Simulation summary

RbMnS2 (space group I-4m2, tetragonal) / SCAN (remark: not the ground state) / volume per atom: 24.5 Å³/atom
WMoCo (space group Imm2, orthorhombic) / PBEsol / lowest optical-branch frequency at the BZ center (negative for an imaginary mode): 60.56 cm⁻¹